Simulation summary

Within r2SCAN, Pt3Sc2Ca (No. 123) is found to have a shear modulus of 40.5 GPa, an elastic modulus of 108 GPa, a negative ratio of transverse to axial strain of 0.34, a ρ of 10.5 g/cm3, a bulk modulus under hydrostatic loading of 111 GPa and an elastic anisotropy (universal index) of 0.23.

Within r2SCAN, Zn5Rh7B3 (No. 51) is found to have a shear modulus of 85.2 GPa, an elastic modulus of 225 GPa, a negative ratio of transverse to axial strain of 0.32, a ρ of 9.85 g/cm3, a bulk modulus under hydrostatic loading of 207 GPa and an elastic anisotropy (universal index) of 0.15.

MnTaNbO6 (P21212) was studied in r²SCAN+U, where its shear modulus equals 67.4 GPa, its elastic modulus equals 176 GPa, its negative ratio of transverse to axial strain equals 0.30, its ρ equals 6.63 g/cm3, its bulk modulus under hydrostatic loading equals 148 GPa and its elastic anisotropy (universal index) equals 0.20.

Within r2SCAN, Ga2AgTi (No. 123) is found to have a shear modulus of 55.1 GPa, an elastic modulus of 143 GPa, a negative ratio of transverse to axial strain of 0.30, a ρ of 7.71 g/cm3, a bulk modulus under hydrostatic loading of 117 GPa and an elastic anisotropy (universal index) of 0.20.

Ta2Au (P42/mnm) was studied in r2SCAN, where its shear modulus equals 94.8 GPa, its elastic modulus equals 248 GPa, its negative ratio of transverse to axial strain equals 0.31, its ρ equals 17.6 g/cm3, its bulk modulus under hydrostatic loading equals 219 GPa and its elastic anisotropy (universal index) equals 0.50.

Li10B14O25Cl2 (No. 196) was studied in r2SCAN, where its shear modulus equals 80.9 GPa, its elastic modulus equals 194 GPa, its negative ratio of transverse to axial strain equals 0.20, its ρ equals 2.60 g/cm3, its bulk modulus under hydrostatic loading equals 107 GPa and its elastic anisotropy (universal index) equals 0.07.

In5MnLa (No. 123) was studied in r2SCAN, where its shear modulus equals 31.0 GPa, its elastic modulus equals 78.2 GPa, its negative ratio of transverse to axial strain equals 0.26, its ρ equals 7.22 g/cm3, its bulk modulus under hydrostatic loading equals 54.0 GPa and its elastic anisotropy (universal index) equals 0.12.

Mo4W3Ta2 (No. 164) was studied in r2SCAN, where its shear modulus equals 126 GPa, its elastic modulus equals 328 GPa, its negative ratio of transverse to axial strain equals 0.30, its ρ equals 14.8 g/cm3, its bulk modulus under hydrostatic loading equals 276 GPa and its elastic anisotropy (universal index) equals 0.23.

Within r2SCAN, B-Ho2O3 is found to have a shear modulus of 73.8 GPa, an elastic modulus of 193 GPa, a negative ratio of transverse to axial strain of 0.31, a ρ of 9.36 g/cm3, a bulk modulus under hydrostatic loading of 162 GPa and an elastic anisotropy (universal index) of 0.84. As measured, Ho2O3 (Ia-3) has a Young's modulus of 175 GPa, a Poisson's ratio of 0.29 (ceramic, 298 K, extrapolated to zero porosity) and a bulk modulus of 134 GPa (293 K). As measured, Ho2O3 (Mn2O3 type, Ia-3) has a shear modulus of 65.64 GPa (polycrystal, 298 K, resonance). As measured, Ho2O3 (cubic, Ia-3) has a density of 8.36 g/cm³.

Within r2SCAN, YP5 (No. 11) is found to have a shear modulus of 46.2 GPa, an elastic modulus of 114 GPa, a negative ratio of transverse to axial strain of 0.23, a ρ of 3.30 g/cm3, a bulk modulus under hydrostatic loading of 67.5 GPa and an elastic anisotropy (universal index) of 0.40.

Within r2SCAN, Al2Ca3O6 (No. 139) is found to have a shear modulus of 79.2 GPa, an elastic modulus of 202 GPa, a negative ratio of transverse to axial strain of 0.28, a ρ of 3.56 g/cm3, a bulk modulus under hydrostatic loading of 149 GPa and an elastic anisotropy (universal index) of 2.1. When Al2Ca3O6 (Pa-3) is measured, the Young's modulus is 145 GPa and the density is 3.04 g/cm³ (293 K).

Ru4Si3 (No. 62) was studied in r2SCAN, where its shear modulus equals 115 GPa, its elastic modulus equals 300 GPa, its negative ratio of transverse to axial strain equals 0.30, its ρ equals 9.13 g/cm3, its bulk modulus under hydrostatic loading equals 245 GPa and its elastic anisotropy (universal index) equals 0.48.